DFT results

According to r2SCAN, a random alloy of W0.5V0.5 (space group Im-3m) has a ΔH_f of -0.07 eV atom⁻¹.
Measurements on ZrI3 (P63/mcm) find a formation enthalpy of -431 kJ/mol (hexagonal). According to r2SCAN+rVV10, ZrI3 (space group P63/mcm) has a ΔH_f of -1.11 eV atom⁻¹.
According to r2SCAN, hexagonal VNb4S8 (space group P6_3/mmc, No. 194) has a ΔH_f of -1.37 eV atom⁻¹.
According to r2SCAN, a random alloy of TiSi0.5B0.5 (space group Pnma, No. 62) has a ΔH_f of -0.75 eV atom⁻¹.
According to r2SCAN, monoclinic RbZn4B3O9 (space group P2/c, No. 13) has a ΔH_f of -2.14 eV atom⁻¹.
At the r2SCAN level, cubic Ti4Cu3CaO12 (space group Im-3, No. 204) shows a ΔH_f of -2.58 eV atom⁻¹.
According to r2SCAN, BaV6O11 (space group P63/mmc) has a ΔH_f of -2.78 eV atom⁻¹.
At the r2SCAN+rVV10 level, triclinic GaAuI3Br (space group P1, No. 1) shows a ΔH_f of -0.42 eV atom⁻¹.
At the r2SCAN+rVV10 level, a random alloy of SnS0.625Te0.375 (space group Pnma) shows a ΔH_f of -0.40 eV atom⁻¹.
At the r2SCAN+rVV10 level, a random alloy of Sc1.875Al0.125Te3 (space group Fddd, No. 70) shows a ΔH_f of -1.37 eV atom⁻¹.
According to r2SCAN, Ag3AlF6 (space group C2/m) has a ΔH_f of -2.27 eV atom⁻¹.
According to r2SCAN, a random alloy of TeO1.875S0.125 (space group P4_12_12, No. 92) has a ΔH_f of -0.95 eV atom⁻¹.
According to r2SCAN, a random alloy of Ru0.5Ni0.5Si (space group P2_13, No. 198) (remark: Its Ni was calculated without spin, though such an ion may have a moment. In our three tests the state with spin was the lower, so these values may be a wrong state's) has a ΔH_f of -0.57 eV atom⁻¹.
At the r2SCAN+rVV10 level, orthorhombic ZnSrSb2 (space group Pnma, No. 62) shows a ΔH_f of -0.69 eV atom⁻¹.
According to r2SCAN+rVV10, a random alloy of AgIn0.1Al0.9Te2 (space group I-42d, No. 122) has a ΔH_f of -0.39 eV atom⁻¹.
At the r2SCAN+rVV10 level, Sc5SbTe5 (space group C2/m) shows a ΔH_f of -1.37 eV atom⁻¹.